Computed values

SrSnSe2 (P4/mmm) | PET-OMAD-S (machine-learned potential) (remark: doubtful: the cell and its end members may not have kept one structure) | formation energy referenced to the Fm-3m phases of SnSe and SrSe: 3.362 meV atom⁻¹